DFT results

Si/Al3Ti(110) (Al-terminated surface), Si areal density 1.4 nm⁻², minimum-energy site / RPBE on rescaled rev-vdW-DF2 geometries (remark: the same calculation in rev-vdW-DF2 missed its lab check on pure metals; metastable, as a structure with a displaced host atom lies lower) / adsorption energy (Si taken from solid Si, negative if exothermic) -0.04 eV